Simulation summary

With PET-OMat-S (machine-learned potential), we obtain for ordered Ba₀.₅Sr₀.₅PdP (#164) a formation energy of -0.97 eV per atom. With rVV10, we obtain for At₃BrN₄Ti₄ (#42) a formation energy of -1.28 eV per atom. With DFT-LDA, we obtain for ordered Ga₁.₅Al₀.₅NAs (#35) a formation energy of -0.37 eV per atom. Calculations on FNbO₃Rb₂ (#107) with DFT-LDA (remark: doubtful: it includes the strain energy of another functional's geometry) yield a formation energy of -2.87 eV per atom. With HSE06 hybrid DFT, we obtain for ScTiZn4Al2 (P4/mmm) a formation energy of -0.16 eV per atom. With MACE-MPA-0 (machine-learned potential), we obtain for C₂SiTi (#115) a formation energy of -0.12 eV per atom. With DFT (PBEsol), we obtain for HfTiZnCu (P4mm) a formation energy of -0.14 eV per atom. Calculations on CaCuGe (#187) with DFT (PBEsol) yield a formation energy of -0.47 eV per atom. Calculations on CaS₃ (#113) with PET-OMAD-S (machine-learned potential) yield a formation energy of -1.02 eV per atom. With LAK, we obtain for CN₂Nb₃ (#139) (remark: doubtful: it includes the strain energy of another functional's geometry) a formation energy of -0.93 eV per atom. Calculations on AlCuHg₂Se₄ (#121) with N12 yield a formation energy of -0.34 eV per atom. Calculations on KCdSb (P63/mmc) with r2SCAN meta-GGA yield a formation energy of -0.51 eV per atom.